Relaxed structures from a DFT study of XeF2 adsorbed on aminated monoclinic HfO2(001), with 3.8 bridging NH2 and 3.8 bridging OH per nm²

They can include metastable forms and reference structures, such as a clean host or a free molecule. Learned potentials proposed many of the starting structures, and made any amorphous part.

A slab (F2H24Hf32N8O64Xe), relaxed in r2SCAN+rVV10 with the first 40 atoms held:
131
Lattice="10.179 0 0 0 10.3684 0 0 0 33" pbc="T T F"
H 4.284 1.05 5.001
H 9.373 1.047 5
H 4.287 6.232 5
H 9.374 6.232 5.001
H 3.098 2.048 5.49
H 8.188 2.046 5.488
H 3.101 7.231 5.486
H 8.187 7.23 5.488
N 3.767 1.36 5.815
N 8.857 1.359 5.814
N 3.769 6.543 5.813
N 8.856 6.543 5.814
O 4.429 3.962 6.258
O 9.518 3.962 6.258
O 4.428 9.146 6.258
O 9.518 9.146 6.258
H 0.518 0.019 6.366
H 5.608 0.019 6.365
H 0.519 5.203 6.365
H 5.607 5.203 6.369
O 1.145 0.739 6.639
O 6.234 0.739 6.64
O 1.146 5.925 6.638
O 6.234 5.923 6.642
Hf 2.993 4.974 7.156
Hf 8.082 4.974 7.157
Hf 2.992 10.159 7.157
Hf 8.082 10.158 7.157
Hf 5.071 2.413 7.383
Hf 10.161 2.412 7.382
Hf 5.071 7.597 7.383
Hf 10.16 7.596 7.383
O 1.775 3.385 7.637
O 6.864 3.384 7.637
O 1.775 8.568 7.637
O 6.864 8.569 7.637
O 3.574 1.24 8.471
O 8.664 1.239 8.471
O 3.574 6.424 8.47
O 8.663 6.423 8.471
O 4.037 3.898 8.778
O 9.13 3.897 8.773
O 4.038 9.082 8.774
O 9.128 9.081 8.773
O 0.782 1.691 9.327
O 5.871 1.691 9.328
O 0.783 6.873 9.329
O 5.87 6.876 9.33
Hf 2.462 2.779 9.66
Hf 7.554 2.776 9.655
Hf 2.465 7.96 9.657
Hf 7.554 7.958 9.655
Hf 4.695 0.224 10.109
Hf 9.787 0.222 10.107
Hf 4.696 5.409 10.111
Hf 9.793 5.403 10.113
O 1.325 4.3 10.377
O 6.412 4.306 10.361
O 1.321 9.485 10.365
O 6.407 9.483 10.365
O 3.125 1.335 11.048
O 8.218 1.333 11.042
O 8.22 6.516 11.047
O 3.126 6.518 11.052
O 3.626 3.843 11.342
O 8.717 3.839 11.327
O 3.624 9.021 11.33
O 8.71 9.023 11.325
O 0.341 0.869 12.01
O 5.423 0.865 12.011
O 0.342 6.049 12.021
O 5.429 6.052 12.017
Hf 7.141 4.942 12.264
Hf 2.069 4.954 12.288
Hf 2.058 10.134 12.265
Hf 7.142 10.135 12.259
Hf 4.283 2.403 12.726
Hf 9.388 2.405 12.714
Hf 4.284 7.583 12.726
Hf 9.366 7.579 12.712
O 5.999 3.436 13.004
O 0.909 3.462 13.034
O 0.881 8.652 13.023
O 5.977 8.657 13.037
O 2.705 1.278 13.614
O 7.811 1.274 13.6
O 2.717 6.467 13.628
O 7.782 6.458 13.609
O 8.282 3.936 13.891
O 3.204 3.957 13.938
O 3.179 9.126 13.894
O 8.272 9.123 13.894
O 4.972 1.79 14.739
O 10.057 1.816 14.747
O 10.018 7.009 14.741
O 4.957 7.019 14.763
Hf 6.776 2.734 14.96
Hf 1.684 2.764 14.991
Hf 1.65 7.941 14.967
Hf 6.77 7.945 14.974
Hf 3.748 0.205 15.224
Hf 8.85 0.211 15.211
Hf 8.829 5.39 15.221
Hf 3.748 5.428 15.305
O 5.625 4.411 15.608
O 0.504 4.448 15.678
O 0.523 9.641 15.694
O 5.61 9.624 15.717
H 6.217 5.118 15.962
H 1.125 5.183 15.957
H 6.237 10.346 15.991
H 1.15 10.357 15.984
O 2.32 1.217 16.141
O 7.411 1.206 16.13
O 2.21 6.397 16.121
O 7.393 6.407 16.142
N 8.062 3.808 16.549
N 2.97 8.983 16.542
N 2.952 3.813 16.582
N 8.079 9.003 16.56
H 3.604 8.246 16.821
H 3.625 3.132 16.913
H 8.733 3.119 16.869
H 8.758 8.326 16.887
H 2.437 4.131 17.395
H 7.522 4.083 17.36
H 2.451 9.257 17.367
H 7.63 9.393 17.381
F 4.557 6.01 17.534
Xe 5.694 7.303 18.659
F 6.749 8.561 19.77

A slab (F2H24Hf32N8O64Xe), relaxed in r2SCAN+rVV10 with the first 40 atoms held:
131
Lattice="10.179 0 0 0 10.3684 0 0 0 33" pbc="T T F"
H 4.284 1.05 5.001
H 9.373 1.047 5
H 4.287 6.232 5
H 9.374 6.232 5.001
H 3.098 2.048 5.49
H 8.188 2.046 5.488
H 3.101 7.231 5.486
H 8.187 7.23 5.488
N 3.767 1.36 5.815
N 8.857 1.359 5.814
N 3.769 6.543 5.813
N 8.856 6.543 5.814
O 4.429 3.962 6.258
O 9.518 3.962 6.258
O 4.428 9.146 6.258
O 9.518 9.146 6.258
H 0.518 0.019 6.366
H 5.608 0.019 6.365
H 0.519 5.203 6.365
H 5.607 5.203 6.369
O 1.145 0.739 6.639
O 6.234 0.739 6.64
O 1.146 5.925 6.638
O 6.234 5.923 6.642
Hf 2.993 4.974 7.156
Hf 8.082 4.974 7.157
Hf 2.992 10.159 7.157
Hf 8.082 10.158 7.157
Hf 5.071 2.413 7.383
Hf 10.161 2.412 7.382
Hf 5.071 7.597 7.383
Hf 10.16 7.596 7.383
O 1.775 3.385 7.637
O 6.864 3.384 7.637
O 1.775 8.568 7.637
O 6.864 8.569 7.637
O 3.574 1.24 8.471
O 8.664 1.239 8.471
O 3.574 6.424 8.47
O 8.663 6.423 8.471
O 4.038 3.897 8.775
O 9.128 3.897 8.774
O 4.039 9.082 8.774
O 9.128 9.081 8.774
O 0.782 1.692 9.329
O 5.872 1.689 9.327
O 0.781 6.875 9.33
O 5.872 6.873 9.328
Hf 2.464 2.776 9.658
Hf 7.553 2.775 9.656
Hf 2.464 7.96 9.657
Hf 7.553 7.96 9.657
Hf 4.696 0.224 10.11
Hf 9.788 0.222 10.11
Hf 4.697 5.407 10.111
Hf 9.787 5.406 10.11
O 1.321 4.3 10.37
O 6.408 4.296 10.372
O 1.323 9.488 10.365
O 6.407 9.483 10.369
O 3.127 1.333 11.049
O 8.217 1.333 11.047
O 3.127 6.516 11.046
O 8.218 6.517 11.046
O 3.626 3.839 11.334
O 8.714 3.838 11.33
O 3.626 9.023 11.33
O 8.713 9.024 11.328
O 0.337 0.864 12.018
O 5.429 0.873 12.015
O 0.337 6.046 12.018
O 5.431 6.056 12.013
Hf 2.056 4.946 12.271
Hf 7.146 4.948 12.269
Hf 2.059 10.135 12.268
Hf 7.144 10.134 12.266
Hf 4.287 2.404 12.728
Hf 9.377 2.403 12.72
Hf 4.288 7.586 12.72
Hf 9.378 7.587 12.717
O 0.898 3.455 13.03
O 5.979 3.472 13.044
O 0.902 8.641 13.017
O 5.979 8.655 13.035
O 2.711 1.277 13.618
O 7.796 1.279 13.612
O 2.712 6.46 13.61
O 7.797 6.463 13.609
O 3.186 3.938 13.905
O 8.28 3.94 13.899
O 3.192 9.126 13.9
O 8.275 9.123 13.895
O 10.047 7.017 14.749
O 4.966 1.816 14.763
O 10.049 1.818 14.759
O 4.964 7.001 14.754
Hf 1.673 2.763 14.996
Hf 6.776 2.762 14.995
Hf 1.683 7.935 14.976
Hf 6.77 7.944 14.986
Hf 3.757 0.211 15.229
Hf 8.839 0.213 15.216
Hf 3.752 5.394 15.231
Hf 8.84 5.406 15.221
O 0.533 4.477 15.647
O 5.615 4.452 15.702
O 0.535 9.64 15.658
O 5.621 9.636 15.699
H 1.171 10.364 15.912
H 1.15 5.188 15.971
H 6.236 5.171 15.996
H 6.241 10.356 15.992
O 2.31 1.212 16.143
O 7.413 1.225 16.145
O 2.317 6.41 16.136
O 7.404 6.419 16.137
N 8.077 3.833 16.549
N 2.979 3.821 16.558
N 2.99 8.998 16.553
N 8.093 9.014 16.563
H 3.646 3.129 16.879
H 8.788 3.188 16.875
H 3.656 8.297 16.859
H 8.752 8.317 16.891
H 2.433 4.096 17.367
H 7.572 4.146 17.37
H 2.458 9.258 17.375
H 7.556 9.299 17.374
F 0.381 2.707 18.071
Xe 0.178 0.802 18.675
F 10.144 9.276 19.256

A slab (F2H24Hf32N8O64Xe), relaxed in r2SCAN+rVV10 with the first 40 atoms held:
131
Lattice="10.179 0 0 0 10.3684 0 0 0 33" pbc="T T F"
H 4.284 1.05 5.001
H 9.373 1.047 5
H 4.287 6.232 5
H 9.374 6.232 5.001
H 3.098 2.048 5.49
H 8.188 2.046 5.488
H 3.101 7.231 5.486
H 8.187 7.23 5.488
N 3.767 1.36 5.815
N 8.857 1.359 5.814
N 3.769 6.543 5.813
N 8.856 6.543 5.814
O 4.429 3.962 6.258
O 9.518 3.962 6.258
O 4.428 9.146 6.258
O 9.518 9.146 6.258
H 0.518 0.019 6.366
H 5.608 0.019 6.365
H 0.519 5.203 6.365
H 5.607 5.203 6.369
O 1.145 0.739 6.639
O 6.234 0.739 6.64
O 1.146 5.925 6.638
O 6.234 5.923 6.642
Hf 2.993 4.974 7.156
Hf 8.082 4.974 7.157
Hf 2.992 10.159 7.157
Hf 8.082 10.158 7.157
Hf 5.071 2.413 7.383
Hf 10.161 2.412 7.382
Hf 5.071 7.597 7.383
Hf 10.16 7.596 7.383
O 1.775 3.385 7.637
O 6.864 3.384 7.637
O 1.775 8.568 7.637
O 6.864 8.569 7.637
O 3.574 1.24 8.471
O 8.664 1.239 8.471
O 3.574 6.424 8.47
O 8.663 6.423 8.471
O 4.038 3.897 8.775
O 9.128 3.897 8.774
O 4.038 9.082 8.774
O 9.128 9.081 8.774
O 0.782 1.692 9.329
O 5.872 1.689 9.327
O 0.781 6.875 9.33
O 5.872 6.873 9.328
Hf 2.464 2.776 9.658
Hf 7.553 2.775 9.656
Hf 2.464 7.961 9.657
Hf 7.553 7.96 9.657
Hf 4.696 0.224 10.111
Hf 9.788 0.222 10.11
Hf 4.697 5.407 10.111
Hf 9.787 5.406 10.11
O 1.321 4.3 10.37
O 6.408 4.296 10.372
O 1.323 9.488 10.365
O 6.408 9.483 10.37
O 3.127 1.334 11.049
O 8.217 1.333 11.047
O 3.127 6.516 11.047
O 8.218 6.517 11.046
O 3.626 3.839 11.334
O 8.714 3.838 11.33
O 3.626 9.024 11.331
O 8.713 9.024 11.328
O 0.337 0.864 12.018
O 5.429 0.873 12.015
O 0.337 6.046 12.018
O 5.431 6.056 12.013
Hf 2.056 4.946 12.271
Hf 7.145 4.948 12.269
Hf 2.059 10.136 12.268
Hf 7.144 10.134 12.266
Hf 4.288 2.404 12.728
Hf 9.377 2.403 12.72
Hf 4.288 7.586 12.721
Hf 9.379 7.587 12.717
O 0.898 3.455 13.03
O 5.98 3.472 13.044
O 0.902 8.642 13.018
O 5.979 8.655 13.035
O 2.711 1.278 13.618
O 7.796 1.279 13.612
O 2.711 6.46 13.611
O 7.797 6.463 13.608
O 3.186 3.939 13.906
O 8.28 3.94 13.899
O 3.192 9.126 13.901
O 8.275 9.124 13.895
O 10.047 7.017 14.75
O 4.966 1.817 14.764
O 10.049 1.818 14.759
O 4.963 7.001 14.754
Hf 1.673 2.763 14.996
Hf 6.776 2.762 14.996
Hf 1.683 7.936 14.977
Hf 6.769 7.944 14.986
Hf 3.757 0.212 15.229
Hf 8.839 0.213 15.216
Hf 3.752 5.395 15.232
Hf 8.84 5.407 15.22
O 0.533 4.477 15.647
O 5.615 4.453 15.702
O 0.535 9.64 15.66
O 5.621 9.637 15.698
H 1.17 10.365 15.915
H 1.149 5.187 15.972
H 6.236 5.172 15.995
H 6.242 10.357 15.992
O 2.309 1.212 16.143
O 7.413 1.225 16.146
O 2.316 6.41 16.137
O 7.404 6.419 16.137
N 8.077 3.834 16.549
N 2.978 3.821 16.559
N 2.991 8.998 16.554
N 8.092 9.014 16.564
H 3.644 3.129 16.88
H 8.788 3.191 16.878
H 3.657 8.298 16.86
H 8.749 8.315 16.892
H 2.432 4.096 17.368
H 7.572 4.15 17.369
H 2.46 9.261 17.375
H 7.553 9.299 17.374
F 0.382 2.71 18.077
Xe 0.161 0.808 18.681
F 10.107 9.285 19.266

A slab (F2H24Hf32N8O64Xe), relaxed in r2SCAN+rVV10 with the first 40 atoms held:
131
Lattice="10.179 0 0 0 10.3684 0 0 0 33" pbc="T T F"
H 4.284 1.05 5.001
H 9.373 1.047 5
H 4.287 6.232 5
H 9.374 6.232 5.001
H 3.098 2.048 5.49
H 8.188 2.046 5.488
H 3.101 7.231 5.486
H 8.187 7.23 5.488
N 3.767 1.36 5.815
N 8.857 1.359 5.814
N 3.769 6.543 5.813
N 8.856 6.543 5.814
O 4.429 3.962 6.258
O 9.518 3.962 6.258
O 4.428 9.146 6.258
O 9.518 9.146 6.258
H 0.518 0.019 6.366
H 5.608 0.019 6.365
H 0.519 5.203 6.365
H 5.607 5.203 6.369
O 1.145 0.739 6.639
O 6.234 0.739 6.64
O 1.146 5.925 6.638
O 6.234 5.923 6.642
Hf 2.993 4.974 7.156
Hf 8.082 4.974 7.157
Hf 2.992 10.159 7.157
Hf 8.082 10.158 7.157
Hf 5.071 2.413 7.383
Hf 10.161 2.412 7.382
Hf 5.071 7.597 7.383
Hf 10.16 7.596 7.383
O 1.775 3.385 7.637
O 6.864 3.384 7.637
O 1.775 8.568 7.637
O 6.864 8.569 7.637
O 3.574 1.24 8.471
O 8.664 1.239 8.471
O 3.574 6.424 8.47
O 8.663 6.423 8.471
O 4.038 3.891 8.768
O 9.128 3.892 8.78
O 4.039 9.079 8.776
O 9.127 9.085 8.783
O 0.783 1.685 9.326
O 5.881 1.677 9.326
O 0.787 6.868 9.324
O 5.879 6.871 9.301
Hf 2.459 2.777 9.648
Hf 7.557 2.769 9.664
Hf 2.461 7.968 9.667
Hf 7.549 7.964 9.651
Hf 4.704 0.215 10.111
Hf 9.791 0.228 10.132
Hf 4.699 5.413 10.09
Hf 9.79 5.407 10.106
O 6.417 4.299 10.35
O 1.302 4.278 10.387
O 1.32 9.486 10.387
O 6.397 9.459 10.404
O 3.131 1.336 11.045
O 3.127 6.514 11.042
O 8.226 6.53 11.034
O 8.219 1.342 11.082
O 3.608 3.853 11.316
O 3.636 9.032 11.337
O 8.709 9.048 11.343
O 8.711 3.847 11.358
O 5.468 6.084 11.933
O 0.359 0.888 12.035
O 5.434 0.871 12.011
O 0.346 6.067 11.996
Hf 7.154 4.984 12.242
Hf 2.051 4.963 12.272
Hf 2.094 10.128 12.307
Hf 7.112 10.087 12.326
Hf 4.236 2.383 12.673
Hf 9.352 2.374 12.745
Hf 4.322 7.574 12.724
Hf 9.399 7.623 12.696
O 5.948 3.509 12.998
O 0.946 8.646 13.02
O 0.808 3.54 13.114
O 6.02 8.605 13.096
O 2.688 1.301 13.622
O 2.734 6.462 13.605
O 7.864 6.45 13.595
O 7.749 1.234 13.689
O 3.16 3.938 13.886
O 8.232 3.904 13.948
O 3.267 9.132 13.947
O 8.345 9.076 13.933
O 4.922 1.868 14.625
O 5.056 6.774 14.584
O 10.159 6.974 14.67
O 9.998 1.781 14.767
Hf 6.651 2.77 14.832
Hf 1.659 2.707 14.977
Hf 1.79 7.923 14.969
Hf 9.014 5.432 15.072
Hf 8.878 0.1 15.245
Hf 3.78 5.327 15.248
Hf 6.709 7.824 15.186
Hf 3.798 0.273 15.416
O 5.885 9.779 15.422
O 0.522 9.593 15.613
O 5.704 4.374 15.796
O 0.437 4.328 15.906
H 1.155 10.355 15.893
O 2.119 1.127 16.093
H 6.345 5.053 16.129
O 2.325 6.312 16.109
H 1.094 5.017 16.195
O 7.699 6.188 16.192
O 7.62 1.545 16.347
H 5.989 10.055 16.346
N 3.026 3.686 16.529
N 3.024 8.918 16.552
N 8.084 2.865 16.69
H 9.104 2.874 16.655
N 8.134 9.039 16.683
H 3.687 2.97 16.826
H 3.774 8.287 16.84
F 5.664 7.642 16.888
H 8.842 8.402 17.035
F 4.655 0.922 17.103
H 2.546 3.968 17.377
H 2.56 9.21 17.406
H 7.542 9.246 17.481
H 7.762 3.047 17.637
Xe 5.618 9.486 19.863
